Calculated properties

- pristine (101) facet of anatase TiO₂, surface Ti atom (bonded to 5 O, and to N of the adsorbate; 0.3 Å below the adsorbate-free surface's top heavy atom) beside the adsorbed product of the step Ta(NMe2)5 → Ta(NMe2)4* + NMe2*, surface concentration Γ = 0.86 nm⁻²: HSE06 ΔSCF on r²SCAN+rVV10 geometries (remark: its lab check passed, but had no case like this; the product may have lower forms; less sure, as electrons probably drifted into a level that the hole pulls down; less sure for a transition metal in a compound) ΔBE(Ti 2p3/2) vs. the substrate peak -0.85 eV
- α-Al2O3 (space group R-3c), Ca on Al's site next to N on O's site, in its lowest form at each charge: DFT-r2SCAN (remark: its two charges lie on unlike sites or axes; not checked against measurements) acceptor ionization energy (-/0) 1.34 eV, pressure coefficient of ε(0/-1) − E_V 2 meV/GPa, pressure coefficient of E_C − ε(0/-1) 47 meV/GPa
- niobium diboride (NbB₂) (space group P6/mmm), Pt diffusing by the vacancy mechanism, substitutional on the Nb site, paired with V_Nb: DFT-r2SCAN (remark: this method missed its lab check; the ideal crystal is unstable in this method) diffusion activation energy at constant vacancy concentration 4.44 eV
- clean (111) surface of rhodium, O atom (in CH2O; bonded to C, and to 2 Rh of the surface) of the adsorbed product of the step OMe* → H2C=O* + H* (earlier: OMe is adsorbed alone), surface concentration Γ = 1.01 nm⁻²: RPBE ΔSCF on r²SCAN+rVV10 geometries (remark: the product may have lower forms) O 1s binding energy (referenced to the Fermi level, calibrated to one measured line) 530.56 eV
- hexagonal germanium dioxide, N_O–N_O, charge +1, spin 1/2, about C1 symmetry, nucleus: N with 1 N at 1.35 Å and 2 Ge at 1.92 to 1.96 Å, part of the defect, 1.35 Å from the atom with the most spin: DD-PBE0 on HSE06 geometries ¹⁴N isotropic hyperfine coupling constant 29.1 MHz, dipolar hyperfine coupling T of ¹⁴N (A∥ = A_iso + 2T) 24.3 MHz, quadrupolar coupling constant C_Q for nitrogen-14 3.38 MHz, Voronoi atomic spin population ρ 0.455 electrons
- Al(C₂H₅)₃(ads) on (Al,Rh)-terminated RhAl(110) with preadsorbed Al (15.8 nm⁻²), 1.01 nm² surface supercell: rev-vdW-DF2 (remark: the surface itself rearranges) work function shift upon adsorption -0.16 eV, highest unscaled harmonic adsorbate frequency ω_max 2994 cm^-1
- β-ZrF₄ (-111) facet, reaction Zr(NMe2)2* + 2 F* → Zr vacancy + ZrF2(NMe2)2(g) at a top Zr atom (originally bonded to 6 F), surface unit cell of 1.80 nm²: r²SCAN+rVV10 (remark: not checked against measurements; a state may be metastable) desorption energy of the etching product 3.00 eV
- a-GaZnO (Ga:Zn = 5:1), Zn atom (bonded to 4 O; 2.56 Å from the defect) at interstitial H (charge +1; as a hydroxyl; nearest metals Ga at 2.4 Å, Zn at 2.6 Å, Ga at 2.6 Å, Zn at 3.1 Å and Ga at 3.1 Å): DFT-r2SCAN (remark: such values missed their lab check; a learned potential made the glass; includes a lasting rearrangement of the glass) electric quadrupole interaction constant C_Q(⁶⁷Zn) 21.7 MHz, electric-field-gradient (EFG) asymmetry η 0.26
- am-Ga₂O₃, O atom (neighbours Ga at 1.82 Å (which has 5 O), Ga at 1.82 Å (4 O), Ga at 1.93 Å (5 O)), melt-quench model no. 7, without defects, 1 eV smearing, energy calibration from the experimental ZnO peak position: r²SCAN with a full core hole (remark: not checked against measurements; a learned potential made the glass) O K-edge absorption intensity at the top of peak 1 of 3 (as a cross section) 1.04 Mb, oxygen K-edge photoabsorption cross section at peak 2 of 3 0.88 Mb, peak absorption cross section σ_peak at the oxygen K edge (3rd peak out of 3) 0.45 Mb
- precursor complex in the gas-phase ligand metathesis of GaH₂F with AlH₃ giving GaH₃ and AlH₂F, 2S+1 = 1: ωB97X-D3(BJ) entropy with respect to the infinitely separated reactants (298 K, 1 bar) -139.9 J/(mol K), additional inter-reactant Ga–Al bond distance 2.56 angstrom, Ga-Al Mayer bond order (extra bond between the reactants) 0.37, additional inter-reactant H–Al bond distance 1.75 angstrom, H-Al Mayer bond order (extra bond between the reactants) 0.47, sum of Hirshfeld charges on the atoms of the first reactant -0.03 e
- reaction Ni(CO)4* → Ni(CO)3* + CO* on Ni-terminated δ-Ni2Si(100) (axes b < a < c) precovered with 5.7 CH3 per nm², 1.05 nm² surface supercell: harmonic transition-state theory on optB88-vdW//rev-vdW-DF2 (remark: the same calculation in rev-vdW-DF2 missed its lab check on clean surfaces' barriers; the layer rearranges into a higher form than its reference, and a lower one may exist; the saddle is mainly another motion than the bond's breaking; may be too fast, as any rise to the separated fragments isn't counted) log10 of the unblocked reaction probability per gas-surface encounter at 300 °C (no blocking by the layer) 0.0
- HfHCp(NH)Cl adsorbed on Hf/N-terminated HfN(100): rev-vdW-DF2 (remark: this method missed its lab check) energy of formation from Hf(s), CH₄(g), HCl(g), NH₃(g) and H₂(g) -0.58 eV